Within one-shot HSE06 on r2SCAN+rVV10 orbitals and geometries, a substrate-free Hf0.5Zr0.5O2 film 6 cation layers thick, cut parallel to the (110) plane of the tetragonal P42/nmc crystal (Miller indices referred to a 3.6 × 3.6 × 5.2 Å cell, alternating Hf and Zr planes, 2 O adsorbed as peroxide per 26 Å² cell on each surface) (remark: not checked against measurements; it may have no barrier to the lower form; only metastable; the k-mesh can miss a band edge) is found to have an electron affinity (from the bulk band edge, mean of both faces) of 3.15 eV.

Within r2SCAN+rVV10, a freestanding (10-10)-oriented α-Ga2O3 (corundum structure, R-3c) film 10 cation layers thick (indices based on a 5.0 × 5.0 × 13.4 Å unit cell, bare surfaces) (remark: not checked against measurements; the k-mesh can miss a band edge) is found to have an electron affinity (from the bulk band edge, mean of both faces) of 4.31 eV.

Within r2SCAN+rVV10, a free-standing (111) film of 5 cation layers cut from polar orthorhombic (Pca21) ZrO2 (polar axis c, with 4 H2O taken up on each face per 46 Å² cell) (remark: not checked against measurements; some molecules are loosely bound and turn easily; sensitive to the arrangement of H; the k-mesh can miss a band edge) is found to have an electron affinity (from the bulk band edge, polarization's negative face) of 2.04 eV.

Within one-shot HSE06 on r2SCAN+rVV10 orbitals and geometries, a (100)-cut slab of alpha-PbO2-type TiO2 (Pbcn) with 6 cationic layers and vacuum on both sides (indices for (a, b, c) = (4.5, 5.5, 4.9) Å, 1 HF(ads) per 27 Å² on each side) (remark: not checked against measurements; sensitive to the arrangement of H; one-shot gaps come out too wide in this compound; the k-mesh can miss a band edge) is found to have an electron affinity (mean of both faces) of 4.33 eV and a calculated band gap (counting any surface states) of 4.7 eV.